DFT results

1. AgCuF6In (C2/c, monoclinic): r2SCAN+U E_above_hull 47 meV/atom, mass per unit volume 5.07 g/cm³
2. FrO8PtS2 (P-1, triclinic): hybrid DFT (HSE06) largest sphere-integrated Pt moment magnitude 0.45 Bohr magnetons
3. Rb2PaMoO6 (I4/mmm): DFT (r2SCAN) m_h* (ab plane) 3.2 m_0
4. AuGa5Sc6 (Cmmm, orthorhombic): DFT (r2SCAN) mean ε2 over 800–2500 nm (interband only, no Drude term) 30